{"formula": "Ca2Au3ZnGa4", "sg": "P-4m2", "xc": "r²SCAN", "mean net atomic charge of Ca from Bader analysis [e]": 1.45, "mean net atomic charge of Au from Bader analysis [e]": -1.24, "mean net atomic charge of Zn from Bader analysis [e]": -0.02, "mean net atomic charge of Ga from Bader analysis [e]": 0.21}
{"formula": "monoclinic F6Li2RhTl", "sg": "#15", "xc": "r²SCAN", "effective mass of holes in the b direction [m0]": 3.9, "hole mass 3° off [10−1] [m0]": 12, "hole mass 21° off [101] [m0]": 14}
{"formula": "orthorhombic Au5LaSi2", "sg": "#71", "xc": "HSE", "calculated energy gap [eV]": 0.0}
{"formula": "monoclinic BaScSe3", "sg": "#12", "xc": "r2SCAN+rVV10", "average electron effective mass [m0]": 0.80}
{"formula": "orthorhombic InIrRuSc", "sg": "#47", "xc": "r²SCAN", "absorption cross section per unit volume of a small sphere in water from 400 to 700 nm [μm²/μm³]": 12, "absorption cross section per unit volume of a small sphere in water from 700 to 1350 nm [μm²/μm³]": 7.6}
{"formula": "monoclinic C6H8Cl4N4Pd", "sg": "#14", "xc": "r2SCAN+rVV10", "C44 [GPa]": 11.0, "C55 [GPa]": 31.5, "C66 [GPa]": 10.2, "C15 [GPa]": 23.9, "C25 [GPa]": 2.9, "C35 [GPa]": 29.3}
{"formula": "monoclinic La2Ni3Zn2", "sg": "#12", "xc": "r²SCAN", "C44 [GPa]": 19.5, "C55 [GPa]": 36.7, "C66 [GPa]": 6.5, "C15 [GPa]": 10.7, "C25 [GPa]": -6.0, "C35 [GPa]": -17.8}
{"formula": "orthorhombic AlIn5Sc6", "sg": "#65", "xc": "r²SCAN", "DOS at EF [per eV per atom]": 0.55}
{"formula": "monoclinic Ba3CaO6Sr2", "sg": "#12", "xc": "r²SCAN", "average volume of barium atoms by Bader partitioning [Å^3]": 23.7, "average volume of strontium atoms by Bader partitioning [Å^3]": 17.3, "average volume of calcium atoms by Bader partitioning [Å^3]": 12.9, "average volume of oxygen atoms by Bader partitioning [Å^3]": 17.3}
{"formula": "Ba4TeSe3", "sg": "I4/mmm", "xc": "HSE", "calculated energy gap [eV]": 2.6}
{"formula": "BaLaAg3", "sg": "Cmcm", "xc": "r²SCAN", "average volume of barium atoms by Bader partitioning [Å^3]": 28.1, "average volume of lanthanum atoms by Bader partitioning [Å^3]": 28.4, "average volume of silver atoms by Bader partitioning [Å^3]": 29.9}
{"formula": "monoclinic AgCr5S8", "sg": "#11", "xc": "r²SCAN", "bulk modulus [GPa]": 65}
{"formula": "monoclinic Br7Na3Tc", "sg": "#8", "xc": "r2SCAN+rVV10", "calculated energy gap [eV]": 1.5}
{"formula": "monoclinic P2Se", "sg": "#11", "xc": "r2SCAN+rVV10", "G-modulus [GPa]": 28.1, "elastic modulus (E) [GPa]": 65.2, "Poisson's ratio σ": 0.16, "volumetric mass density [g/cc]": 3.67, "bulk modulus [GPa]": 24.9, "universal anisotropy index A^U": 2.7}
{"formula": "rhombohedral AgBaMgPd", "sg": "#160", "xc": "r²SCAN", "width of the hyperbolic frequency range [eV]": 0.00, "mean imaginary part of the interband dielectric function from 800 to 2500 nm": 32}
{"formula": "SnIr2S5", "sg": "P2/m", "xc": "r2SCAN+rVV10 shifted to the HSE06 gap", "refractive index at 589 nm approximately along c*": 3.65, "real part of the refractive index at 589 nm with the electric field 4° off the a axis": 3.70, "refractive index along the b axis at 589 nm": 3.72}
{"formula": "La14Ru3Pt6", "sg": "P3m1", "xc": "r²SCAN", "formation energy from the elements [eV atom⁻¹]": -0.8}
{"formula": "hexagonal MgPd2Sb", "sg": "#194", "xc": "r²SCAN", "distance between the nearest magnesium and palladium atoms [Å]": 2.68, "distance between the nearest palladium and antimony atoms [Å]": 2.73}
{"formula": "monoclinic La4O7Pt", "sg": "#12", "xc": "r²SCAN", "calculated smallest direct gap including spin–orbit coupling (SOC) [eV]": 1.37}
{"formula": "orthorhombic Co2CuSc6", "sg": "#71", "xc": "r²SCAN", "mean net atomic charge of Sc from Bader analysis [e]": 1.16, "mean net atomic charge of Co from Bader analysis [e]": -2.32, "mean net atomic charge of Cu from Bader analysis [e]": -2.33}
{"formula": "orthorhombic CoHfTa", "sg": "#46", "xc": "r²SCAN", "magnitude of e²qQ/h at the Ta site [MHz]": 1337, "highest-frequency Ta NQR line [MHz]": 257, "electric field gradient Vzz at Co [×10²¹ V/m²]": -2.03, "EFG asymmetry parameter η at the Co site": 0.31, "magnitude of e²qQ/h at the Co site [MHz]": 20.6, "highest-frequency Co NQR line [MHz]": 4.37}
{"formula": "monoclinic GaLa2N3", "sg": "#15", "xc": "r²SCAN", "occupation n_4p per Ga atom": 1.1, "occupied Ga 4p band centre relative to the VBM [eV]": -3.88, "occupation n_2p per N atom": 4.1, "occupied N 2p band centre relative to the VBM [eV]": -1.63}
{"formula": "triclinic Br6HfHgIn2", "sg": "#1", "xc": "r2SCAN+rVV10", "mean net atomic charge of Hg from Bader analysis [e]": 0.03, "mean net atomic charge of In from Bader analysis [e]": 0.72, "mean net atomic charge of Hf from Bader analysis [e]": 2.30, "mean net atomic charge of Br from Bader analysis [e]": -0.63}
{"formula": "Na2CrCl6", "sg": "P21/c", "xc": "r2SCAN+U", "density of states effective mass for electrons [m0]": 2.3, "effective DOS Nc (T = 300 K) [cm^-3]": 9e+19, "separation between the lowest conduction band and the next one of the same spin [eV]": 0.13, "exchange splitting between the conduction band minima of the two spin channels [eV]": 2.25, "mh [m0]": 6.4, "DOS effective mass m*_DOS (holes) [m0]": 6.7}